{"formula": "monoclinic BaF₆KPd", "sg": "Cm, No. 8", "xc": "r²SCAN shifted to the HSE06 gap", "n(589 nm) at 17° from c": 1.63, "RI at 589 nm (along b)": 1.71, "refractive index at 589 nm for light polarized at 17° to a": 1.71}
{"formula": "orthorhombic O₈W₃", "sg": "Cmmm, No. 65", "xc": "r²SCAN+U", "imaginary part of the dielectric constant due to interband transitions at 3 eV": 0.41, "imaginary part of the dielectric constant due to interband transitions at 5 eV": 6.2}
{"formula": "monoclinic Ca₂O₆RhZr", "sg": "P2₁/c, No. 14", "xc": "DFT (r2SCAN)", "V/N [Å³/atom]": 12.1}
{"formula": "tetragonal CaCuMg₆O₈", "sg": "P4/mmm, No. 123", "xc": "DFT (r2SCAN)", "net spin moment [Bohr magnetons per atom]": 0.06}